crystal  space group  method  result
PdPtGa2  P21, #4  r2SCAN meta-GGA  plasma energy ħω_p 3.65 eV; root-mean-square Fermi velocity 5.93 ×10⁵ m/s; figure of merit ρ0λ 22.6 ×10⁻¹⁶ Ω m²; minimum plasma frequency 3.42 eV; max. plasma freq. 3.85 eV; resistivity–mean free path product along the best axis 20.6 ×10⁻¹⁶ Ω m²
TaRh2  Pnma, #62  r2SCAN meta-GGA  plasma energy ħω_p 2.68 eV; root-mean-square Fermi velocity 3.09 ×10⁵ m/s; figure of merit ρ0λ 23.7 ×10⁻¹⁶ Ω m²; minimum plasma frequency 2.47 eV; max. plasma freq. 2.96 eV; resistivity–mean free path product along the best axis 18.6 ×10⁻¹⁶ Ω m²
HfRhIr2  P4/mmm, #123  r2SCAN meta-GGA  plasma energy ħω_p 6.01 eV; root-mean-square Fermi velocity 5.52 ×10⁵ m/s; figure of merit ρ0λ 8.12 ×10⁻¹⁶ Ω m²; minimum plasma frequency 5.54 eV; max. plasma freq. 6.23 eV; resistivity–mean free path product along the best axis 7.62 ×10⁻¹⁶ Ω m²
L12 TmAl3  -  r2SCAN meta-GGA  plasma energy ħω_p 6.24 eV; root-mean-square Fermi velocity 10.1 ×10⁵ m/s; figure of merit ρ0λ 13.6 ×10⁻¹⁶ Ω m²
Rh2Ga9  Pc, #7  r2SCAN meta-GGA  plasma energy ħω_p 2.97 eV; root-mean-square Fermi velocity 5.01 ×10⁵ m/s; figure of merit ρ0λ 30.8 ×10⁻¹⁶ Ω m²; minimum plasma frequency 2.47 eV; max. plasma freq. 3.33 eV; resistivity–mean free path product along the best axis 25.9 ×10⁻¹⁶ Ω m²
Zr4Co3Al16  P4/mmm  r2SCAN meta-GGA  plasma energy ħω_p 3.22 eV; root-mean-square Fermi velocity 4.27 ×10⁵ m/s; figure of merit ρ0λ 22.0 ×10⁻¹⁶ Ω m²; minimum plasma frequency 2.40 eV; max. plasma freq. 3.56 eV; resistivity–mean free path product along the best axis 18.0 ×10⁻¹⁶ Ω m²
Ni5GeP2  Immm, #71  r2SCAN meta-GGA  plasma energy ħω_p 4.59 eV; root-mean-square Fermi velocity 3.94 ×10⁵ m/s; figure of merit ρ0λ 10.3 ×10⁻¹⁶ Ω m²; minimum plasma frequency 4.16 eV; max. plasma freq. 5.25 eV; resistivity–mean free path product along the best axis 8.59 ×10⁻¹⁶ Ω m²
Rb4CrNp3S8  R-3m, #166  r²SCAN+rVV10  plasma energy ħω_p 0.25 eV; root-mean-square Fermi velocity 0.90 ×10⁵ m/s; figure of merit ρ0λ 807 ×10⁻¹⁶ Ω m²; minimum plasma frequency 0.12 eV; max. plasma freq. 0.29 eV; resistivity–mean free path product along the best axis 618 ×10⁻¹⁶ Ω m²
YThPd6  P4/mmm  r2SCAN meta-GGA  plasma energy ħω_p 4.00 eV; root-mean-square Fermi velocity 8.77 ×10⁵ m/s; figure of merit ρ0λ 27.9 ×10⁻¹⁶ Ω m²; minimum plasma frequency 3.54 eV; max. plasma freq. 4.20 eV; resistivity–mean free path product along the best axis 24.5 ×10⁻¹⁶ Ω m²
BaAg4Si2  Cmmm, #65  r2SCAN meta-GGA  plasma energy ħω_p 5.20 eV; root-mean-square Fermi velocity 7.13 ×10⁵ m/s; figure of merit ρ0λ 14.3 ×10⁻¹⁶ Ω m²; minimum plasma frequency 4.60 eV; max. plasma freq. 6.03 eV; resistivity–mean free path product along the best axis 11.3 ×10⁻¹⁶ Ω m²
Y2HfInN  P4/mmm, #123  r2SCAN meta-GGA  plasma energy ħω_p 3.33 eV; root-mean-square Fermi velocity 4.16 ×10⁵ m/s; figure of merit ρ0λ 19.5 ×10⁻¹⁶ Ω m²; minimum plasma frequency 3.13 eV; max. plasma freq. 3.43 eV; resistivity–mean free path product along the best axis 19.0 ×10⁻¹⁶ Ω m²
CuAu12Al6  R-3, #148  r2SCAN meta-GGA  plasma energy ħω_p 4.60 eV; root-mean-square Fermi velocity 6.12 ×10⁵ m/s; figure of merit ρ0λ 15.5 ×10⁻¹⁶ Ω m²; minimum plasma frequency 4.52 eV; max. plasma freq. 4.75 eV; resistivity–mean free path product along the best axis 14.9 ×10⁻¹⁶ Ω m²
DyCo4B  P6/mmm, #191  r2SCAN meta-GGA  plasma energy ħω_p 3.27 eV; root-mean-square Fermi velocity 3.03 ×10⁵ m/s; figure of merit ρ0λ 16.5 ×10⁻¹⁶ Ω m²; minimum plasma frequency 2.84 eV; max. plasma freq. 4.00 eV; resistivity–mean free path product along the best axis 14.6 ×10⁻¹⁶ Ω m²
Ni4AlSi2  P21/m, #11  r2SCAN meta-GGA  plasma energy ħω_p 3.66 eV; root-mean-square Fermi velocity 3.81 ×10⁵ m/s; figure of merit ρ0λ 15.2 ×10⁻¹⁶ Ω m²; minimum plasma frequency 2.96 eV; max. plasma freq. 4.56 eV; resistivity–mean free path product along the best axis 10.5 ×10⁻¹⁶ Ω m²
LaYAu4  P4/mmm  r2SCAN meta-GGA  plasma energy ħω_p 4.73 eV; root-mean-square Fermi velocity 6.47 ×10⁵ m/s; figure of merit ρ0λ 14.9 ×10⁻¹⁶ Ω m²; minimum plasma frequency 4.49 eV; max. plasma freq. 5.17 eV; resistivity–mean free path product along the best axis 13.1 ×10⁻¹⁶ Ω m²
Sr6NiIr  C2/m  r²SCAN+rVV10  plasma energy ħω_p 2.03 eV; root-mean-square Fermi velocity 3.51 ×10⁵ m/s; figure of merit ρ0λ 44.2 ×10⁻¹⁶ Ω m²; minimum plasma frequency 1.80 eV; max. plasma freq. 2.31 eV; resistivity–mean free path product along the best axis 33.7 ×10⁻¹⁶ Ω m²